## pair of neutral Ga and Sn atoms in vacuum, state: lowest found, energy reference: free atoms
scalar-relativistic PBE0 results
remark: not checked against measurements
interatomic potential energy U(r) at r = 2.2 Å: -1.134 eV
interatomic potential energy U(r) at r = 2.4 Å: -1.916 eV

## pair of neutral V and Hf atoms in vacuum, state: lowest found, energy reference: free atoms
scalar-relativistic MP2 results
remark: not checked against measurements
interatomic potential energy U(r) at r = 0.8 Å: 351.3 eV
interatomic potential energy U(r) at r = 0.9 Å: 201.0 eV

## pair of neutral Os and Au atoms in vacuum, state: lowest found, energy reference: free atoms
scalar-relativistic CCSD(T) results
remark: not checked against measurements; lacks spin-orbit coupling, which matters here
interatomic potential energy U(r) at r = 2.2 Å: -0.856 eV
interatomic potential energy U(r) at r = 2.4 Å: -1.639 eV

## pair of neutral N and Mo atoms in vacuum, state: lowest found, energy reference: free atoms
scalar-relativistic ωB97M-V results
remark: not checked against measurements
interatomic potential energy U(r) at r = 1 Å: 31.07 eV
interatomic potential energy U(r) at r = 1.1 Å: 14.63 eV
interatomic potential energy U(r) at r = 1.2 Å: 5.116 eV
interatomic potential energy U(r) at r = 1.3 Å: -0.345 eV
interatomic potential energy U(r) at r = 1.4 Å: -3.310 eV
interatomic potential energy U(r) at r = 1.5 Å: -4.682 eV

## pair of neutral Mn and Hg atoms in vacuum, state: lowest found, energy reference: free atoms
scalar-relativistic Hartree-Fock results
remark: not checked against measurements
interatomic potential energy U(r) at r = 0.3 Å: 10981.8 eV
interatomic potential energy U(r) at r = 0.35 Å: 7278.8 eV
interatomic potential energy U(r) at r = 0.4 Å: 4947.0 eV
interatomic potential energy U(r) at r = 0.45 Å: 3483.7 eV
interatomic potential energy U(r) at r = 0.5 Å: 2523.8 eV
interatomic potential energy U(r) at r = 0.6 Å: 1376.5 eV

## an isolated pair of neutral Al and Sr atoms, lowest electronic state found, relative to the separate atoms
scalar-relativistic CCSD(T) results
remark: not checked against measurements
interatomic potential energy U(r) at r = 1.2 Å: 53.48 eV
interatomic potential energy U(r) at r = 1.3 Å: 37.33 eV
interatomic potential energy U(r) at r = 1.4 Å: 26.30 eV
interatomic potential energy U(r) at r = 1.5 Å: 18.83 eV
interatomic potential energy U(r) at r = 1.6 Å: 13.76 eV
interatomic potential energy U(r) at r = 1.8 Å: 7.757 eV

## pair of neutral Be and Ga atoms in vacuum, state: lowest found, energy reference: free atoms
scalar-relativistic Hartree-Fock results
remark: not checked against measurements
interatomic potential energy U(r) at r = 1.4 Å: 6.410 eV
interatomic potential energy U(r) at r = 1.5 Å: 4.333 eV
interatomic potential energy U(r) at r = 1.6 Å: 2.878 eV
interatomic potential energy U(r) at r = 1.8 Å: 1.272 eV
interatomic potential energy U(r) at r = 2 Å: 0.346 eV
interatomic potential energy U(r) at r = 2.2 Å: -0.066 eV

## pair of neutral F and Fe atoms in vacuum, state: lowest found, energy reference: free atoms
scalar-relativistic PBE0 results
remark: not checked against measurements
interatomic potential energy U(r) at r = 0.4 Å: 941.3 eV
interatomic potential energy U(r) at r = 0.45 Å: 652.5 eV
interatomic potential energy U(r) at r = 0.5 Å: 458.7 eV
interatomic potential energy U(r) at r = 0.6 Å: 239.1 eV
interatomic potential energy U(r) at r = 0.7 Å: 134.2 eV
interatomic potential energy U(r) at r = 0.8 Å: 79.79 eV

## pair of neutral O and Nb atoms in vacuum, state: lowest found, energy reference: free atoms
scalar-relativistic CCSD(T) results
remark: not checked against measurements
interatomic potential energy U(r) at r = 0.3 Å: 2624.2 eV
interatomic potential energy U(r) at r = 0.35 Å: 1782.2 eV
interatomic potential energy U(r) at r = 0.4 Å: 1254.0 eV
interatomic potential energy U(r) at r = 0.45 Å: 910.7 eV
interatomic potential energy U(r) at r = 0.5 Å: 677.7 eV
interatomic potential energy U(r) at r = 0.6 Å: 385.6 eV

## an isolated pair of neutral Ne and Re atoms, lowest electronic state found, relative to the separate atoms
scalar-relativistic r2SCAN results
remark: not checked against measurements
interatomic potential energy U(r) at r = 0.25 Å: 7168.1 eV
interatomic potential energy U(r) at r = 0.3 Å: 4596.1 eV
interatomic potential energy U(r) at r = 0.35 Å: 3054.2 eV
interatomic potential energy U(r) at r = 0.4 Å: 2113.3 eV
interatomic potential energy U(r) at r = 0.45 Å: 1508.4 eV
interatomic potential energy U(r) at r = 0.5 Å: 1096.9 eV

## pair of neutral Hg and Pb atoms in vacuum, state: lowest found, energy reference: free atoms
scalar-relativistic CCSD(T) results
remark: not checked against measurements; lacks spin-orbit coupling, which matters here
interatomic potential energy U(r) at r = 2 Å: 5.475 eV
interatomic potential energy U(r) at r = 2.2 Å: 1.924 eV
interatomic potential energy U(r) at r = 2.4 Å: 0.435 eV
interatomic potential energy U(r) at r = 2.6 Å: -0.145 eV
interatomic potential energy U(r) at r = 2.8 Å: -0.330 eV

## pair of neutral I and Au atoms in vacuum, state: lowest found, energy reference: free atoms
scalar-relativistic PBE0 results
remark: not checked against measurements
interatomic potential energy U(r) at r = 0.4 Å: 8901.8 eV
interatomic potential energy U(r) at r = 0.45 Å: 6222.5 eV
interatomic potential energy U(r) at r = 0.5 Å: 4507.3 eV
interatomic potential energy U(r) at r = 0.6 Å: 2528.5 eV
interatomic potential energy U(r) at r = 0.7 Å: 1464.9 eV
interatomic potential energy U(r) at r = 0.8 Å: 879.9 eV

## pair of neutral Mg and Ir atoms in vacuum, state: lowest found, energy reference: free atoms
scalar-relativistic CCSD(T) results
remark: not checked against measurements
interatomic potential energy U(r) at r = 0.8 Å: 272.5 eV

## an isolated pair of neutral Be and Nb atoms, lowest electronic state found, relative to the separate atoms
scalar-relativistic MP2 results
remark: not checked against measurements
interatomic potential energy U(r) at r = 0.1 Å: 11190.5 eV
interatomic potential energy U(r) at r = 0.125 Å: 7713.4 eV
interatomic potential energy U(r) at r = 0.15 Å: 5572.6 eV
interatomic potential energy U(r) at r = 0.2 Å: 3245.1 eV
interatomic potential energy U(r) at r = 0.25 Å: 2107.0 eV
interatomic potential energy U(r) at r = 0.3 Å: 1445.8 eV

## pair of neutral Mg and Ru atoms in vacuum, state: lowest found, energy reference: free atoms
scalar-relativistic MP2 results
remark: not checked against measurements
interatomic potential energy U(r) at r = 0.25 Å: 5978.7 eV
interatomic potential energy U(r) at r = 0.3 Å: 3900.4 eV
interatomic potential energy U(r) at r = 0.35 Å: 2690.6 eV
interatomic potential energy U(r) at r = 0.4 Å: 1935.5 eV
interatomic potential energy U(r) at r = 0.45 Å: 1408.2 eV
interatomic potential energy U(r) at r = 0.5 Å: 1025.3 eV

## pair of neutral Ne and Tl atoms in vacuum, state: lowest found, energy reference: free atoms
scalar-relativistic PBE0 results
remark: not checked against measurements
interatomic potential energy U(r) at r = 0.25 Å: 7792.0 eV
interatomic potential energy U(r) at r = 0.3 Å: 5008.7 eV
interatomic potential energy U(r) at r = 0.35 Å: 3380.9 eV
interatomic potential energy U(r) at r = 0.4 Å: 2372.8 eV
interatomic potential energy U(r) at r = 0.45 Å: 1707.8 eV
interatomic potential energy U(r) at r = 0.5 Å: 1249.3 eV

## pair of neutral O and Ti atoms in vacuum, state: lowest found, energy reference: free atoms
scalar-relativistic r2SCAN results
remark: not checked against measurements; r2SCAN's free Ti atom has a configuration that isn't the lowest in CCSD(T)
interatomic potential energy U(r) at r = 0.7 Å: 121.5 eV
interatomic potential energy U(r) at r = 0.8 Å: 65.07 eV
interatomic potential energy U(r) at r = 0.9 Å: 34.73 eV
interatomic potential energy U(r) at r = 1 Å: 17.57 eV
interatomic potential energy U(r) at r = 1.1 Å: 7.165 eV
interatomic potential energy U(r) at r = 1.2 Å: 0.584 eV

## pair of neutral Cu and I atoms in vacuum, state: lowest found, energy reference: free atoms
scalar-relativistic ωB97M-V results
remark: not checked against measurements
interatomic potential energy U(r) at r = 2.2 Å: -2.942 eV

## pair of neutral Ru and Hg atoms in vacuum, state: lowest found, energy reference: free atoms
scalar-relativistic MP2 results
remark: not checked against measurements
interatomic potential energy U(r) at r = 2.6 Å: -0.217 eV

## pair of neutral Ar and Ca atoms in vacuum, state: lowest found, energy reference: free atoms
scalar-relativistic MP2 results
remark: not checked against measurements
interatomic potential energy U(r) at r = 0.2 Å: 7098.8 eV
interatomic potential energy U(r) at r = 0.25 Å: 4565.4 eV
interatomic potential energy U(r) at r = 0.3 Å: 3074.9 eV
interatomic potential energy U(r) at r = 0.35 Å: 2109.4 eV
interatomic potential energy U(r) at r = 0.4 Å: 1500.2 eV
interatomic potential energy U(r) at r = 0.45 Å: 1104.3 eV

## pair of neutral Mg and Cd atoms in vacuum, state: lowest found, energy reference: free atoms
scalar-relativistic CCSD(T) results
remark: not checked against measurements
interatomic potential energy U(r) at r = 0.2 Å: 10397.2 eV
interatomic potential energy U(r) at r = 0.25 Å: 6386.8 eV
interatomic potential energy U(r) at r = 0.3 Å: 4211.2 eV
interatomic potential energy U(r) at r = 0.35 Å: 2940.5 eV
interatomic potential energy U(r) at r = 0.4 Å: 2102.9 eV
interatomic potential energy U(r) at r = 0.45 Å: 1514.5 eV

## pair of neutral Ni and Os atoms in vacuum, state: lowest found, energy reference: free atoms
scalar-relativistic PBE0 results
remark: not checked against measurements
interatomic potential energy U(r) at r = 0.35 Å: 7543.2 eV
interatomic potential energy U(r) at r = 0.4 Å: 5087.3 eV
interatomic potential energy U(r) at r = 0.45 Å: 3554.7 eV
interatomic potential energy U(r) at r = 0.5 Å: 2551.0 eV
interatomic potential energy U(r) at r = 0.6 Å: 1358.8 eV
interatomic potential energy U(r) at r = 0.7 Å: 732.3 eV

## pair of neutral Rb and I atoms in vacuum, state: lowest found, energy reference: free atoms
scalar-relativistic ωB97M-V results
remark: not checked against measurements
interatomic potential energy U(r) at r = 1.3 Å: 87.39 eV
interatomic potential energy U(r) at r = 1.4 Å: 61.70 eV
interatomic potential energy U(r) at r = 1.5 Å: 43.91 eV
interatomic potential energy U(r) at r = 1.6 Å: 31.63 eV
interatomic potential energy U(r) at r = 1.8 Å: 16.31 eV
interatomic potential energy U(r) at r = 2 Å: 7.366 eV

## pair of neutral N and In atoms in vacuum, state: lowest found, energy reference: free atoms
scalar-relativistic PBE0 results
remark: not checked against measurements
interatomic potential energy U(r) at r = 0.15 Å: 11210.6 eV
interatomic potential energy U(r) at r = 0.2 Å: 6540.4 eV
interatomic potential energy U(r) at r = 0.25 Å: 4066.3 eV
interatomic potential energy U(r) at r = 0.3 Å: 2659.6 eV
interatomic potential energy U(r) at r = 0.35 Å: 1828.7 eV
interatomic potential energy U(r) at r = 0.4 Å: 1311.8 eV